DFT results

| Crystal | Space group | Theory | Volume [Å³/atom] |
|---|---|---|---|
| Cu20Zn3Be7O40 | P3m1 | r2SCAN | 9.2 |
| ZrMoO5 | P21/c | r2SCAN+rVV10 | 12.7 |